Computed values

HSE06 gives a neutral B interstitial in InB3N4 (P3m1) (32-atom cell) a theoretical widest gap in the density of states around E_F of 1.073 eV and a theoretical HOMO-LUMO energy gap ΔE_HL of 0.000 eV. TASK gives the point defect O(F) (site 1 of 3) in triclinic CuSiF6 (P-1) (16.7% O) (remark: doubtful) a theoretical widest gap in the density of states around E_F of 6.410 eV.